BLYP gives rutile tin(IV) oxide (P4_2/mnm, no. 136) ((001)-plane biaxial strain: +3.6%) (remark: without LO-TO splitting) a maximum zone-center phonon frequency (no LO-TO splitting) of 614 cm-1. Experimentally, unstrained SnO2 (rutile, P42/mnm) has a highest zone-centre phonon of 776 cm⁻¹ (B2g Raman).
r²SCAN gives orthorhombic Ta3VC4 (Pmmm, no. 47) (in the Ta3NbC4 lattice) a calculated band gap of 0.0 eV.
GGA-PBE gives tetragonal LiFe2ZnAs2 (P4mm, no. 99) (uniaxial strain ∥ [001]: -1%) (remark: without LO-TO splitting) a maximum zone-center phonon frequency (no LO-TO splitting) of 409 cm-1.
GGA-PBEsol predicts that monoclinic Pt3Cd3Ga2 (Pm, no. 6) has a N(E) within ~0.2 eV of EF of 0.414 states/eV per atom.
rev-vdW-DF2 predicts that trigonal WZrS3Se (P3m1, no. 156) (under 4 GPa) has a (V − V0)/V0 of -7.569 %.
MACE-MPA-0 (machine-learned potential) gives Ti2MoFe (P2/m) (+1% uniaxial strain along [001]) a volume per atom of 15 Å^3/atom.
PET-OMat-S (machine-learned potential) predicts that tetragonal BaTiAu4Al4 (P4mm, no. 99) has a lowest zone-centre optic mode frequency (negative when imaginary) of 28.33 cm-1.
GFN1-xTB (tight binding) predicts that rhombohedral Ti5C2N3 (R-3m, no. 166) (remark: without LO-TO splitting) has a maximum zone-center phonon frequency (no LO-TO splitting) of 524 cm-1.